Within RPBE on r²SCAN geometries, a Si substitutional on C in C1 Hf1 (Fm-3m, no. 225) (remark: not checked against measurements) is found to have a Si impurity formation energy, referenced to bulk Si and diamond of 3.06 eV. Within DFT-r2SCAN, Ni on Nb's site in NbC (Fm-3m) (remark: not checked against measurements) is found to have a dissolution energy of Ni with elemental bulk Ni and Nb as reference states of 3.92 eV. A Ge substitutional on N in N1 Zr1 (Fm-3m, no. 225) was studied in PBEsol on r²SCAN geometries (remark: not checked against measurements), where its E_sol(Ge) vs. bulk Ge and N2 equals 6.05 eV. Within PBEsol on r²SCAN geometries, Sb on Ni's site in NiSi2 (Fm-3m) (remark: not checked against measurements) is found to have a dissolution energy of Sb with elemental bulk Sb and Ni as reference states of 5.58 eV. A Bi substitutional on Mo in Mo1 P1 (P-6m2, no. 187) (chemical potentials bounded by the elemental phases or spontaneous vacancy formation, competing compounds not considered) was studied in DFT-r2SCAN (remark: not checked against measurements), where its dissolution energy of Bi from bulk Bi (Mo-rich) equals 6.19 eV and its dissolution energy of Bi from bulk Bi (P-rich) equals 4.78 eV. Within PBEsol on r²SCAN geometries, a K substitutional on Cu in Al2 Cu1 (I4/mcm, no. 140) (chemical potentials bounded by the elemental phases or spontaneous vacancy formation, competing compounds not considered) (remark: not checked against measurements) is found to have a dissolution energy of K from bulk K (Cu-rich) of 5.37 eV and a dissolution energy of K from bulk K (Al-rich) of 4.84 eV. Within DFT-r2SCAN, interstitial Cd in IrSi (Pnma) (remark: not checked against measurements; it pushes an atom of Ir off its site) is found to have a dissolution energy of Cd, referenced to bulk Cd of 3.51 eV. A Sb substitutional on Ti in N1 Ti1 (Fm-3m, no. 225) was studied in optB86b-vdW on r²SCAN geometries (remark: not checked against measurements), where its dissolution energy of Sb with elemental bulk Sb and Ti as reference states equals 8.16 eV. Within r²SCAN on r²SCAN+rVV10 geometries, one Ne atom in TiSi2O6 in the amorphous state (energetically preferred site in one glass model, centered 2.75 Å from the nearest atom of the unperturbed network, closest approach Ne–O at 2.86 Å) (remark: not checked against measurements; a learned potential made the glass; bonds of the glass change; counted from a lower form of the glass) is found to have a dissolution energy (referenced to the free gas, negative if favorable) of -0.04 eV. an extra Ni atom in fluorosilicate glass (SiOF) with 7% F (charge 0, mean over cells' lowest sites) was studied in r²SCAN+rVV10 on r²SCAN geometries (remark: not checked against measurements; the glass is a bond-switching model), where its heat of solution relative to bulk Ni equals 3.44 eV and its solution energy relative to an isolated Ni atom equals -1.41 eV. Within DFT-r2SCAN, interstitial Os in TaN (P-62m) (remark: not checked against measurements; may not be converged with the cell's size) is found to have a dissolution energy of Os, referenced to bulk Os of 8.75 eV. One triplet O2 molecule in amorphous TiO2 (at one cell's lowest site, centred 1.81 Å from the nearest atom of the undisturbed glass, closest contact O to O 2.44 Å) was studied in PBE0-D3(BJ) on r²SCAN+rVV10 geometries (remark: not checked against measurements; a learned potential made the glass; bonds of the glass change; the search can miss sites where the gas takes an electron or reacts), where its dissolution energy (referenced to the free gas, negative if favorable) equals 0.69 eV. Within optB86b-vdW on r²SCAN geometries, an Os substitutional on N in N1 W1 (Pm-3m, no. 221) (remark: not checked against measurements) is found to have an E_sol(Os) vs. bulk Os and N2 of 3.48 eV. A Si substitutional on B in B2 Nb1 (P6/mmm, no. 191) was studied in RPBE on r²SCAN geometries (remark: not checked against measurements), where its dissolution energy of Si with elemental bulk Si and B as reference states equals 3.08 eV. Within PBEsol on r²SCAN geometries, an extra Ga atom in amorphous SiO2 with one OH group per six Si (q = +1, midgap Fermi level, mean over the most stable site in each supercell) (remark: not checked against measurements; the glass is a bond-switching model) is found to have a heat of solution relative to bulk Ga of 0.62 eV and a solution energy relative to an isolated Ga atom of -2.45 eV. Pt_i in amorphous HfO2 (q = +3, midgap Fermi level, mean over the most stable site in each supercell) was studied in DFT-r2SCAN (remark: not checked against measurements; a learned potential made the glass), where its heat of solution relative to bulk Pt equals 4.61 eV and its solution energy relative to an isolated Pt atom equals -1.06 eV.